{"formula": "α-aluminum oxide", "case": "zinc dopant on an aluminum site, charge 0, spin 1/2, about C1 symmetry, nucleus: O with 3 Al at 1.83 to 1.94 Å and 1 Zn at 2.12 Å, 2.6 Å from the atom with the most spin", "xc": "PBEsol on HSE06 geometries", "remark": "not a gapped ground state in this method", "¹⁷O isotropic hyperfine coupling constant [MHz]": -2.87, "uniaxial hyperfine constant b of the oxygen-17 nucleus (A∥ = a + 2b) [MHz]": -9.44, "oxygen-17 quadrupole coupling constant (QCC) [MHz]": 1.54, "spin density integrated over the atom's Voronoi cell [electrons]": 0.061}
{"formula": "low quartz (silicon dioxide)", "case": "boron–phosphorus defect pair (B_Si–P_Si), charge -1, spin 1/2, about C1 symmetry, nucleus: O with 1 B at 1.46 Å and 1 Si at 1.59 Å, 3.82 Å from the atom with the most spin", "xc": "DD-PBE0 on HSE06 geometries", "remark": "this charge is never the stable one", "¹⁷O isotropic hyperfine coupling constant [MHz]": -5.96, "uniaxial hyperfine constant b of the oxygen-17 nucleus (A∥ = a + 2b) [MHz]": -2.07, "oxygen-17 quadrupole coupling constant (QCC) [MHz]": -5.98, "spin density integrated over the atom's Voronoi cell [electrons]": 0.011}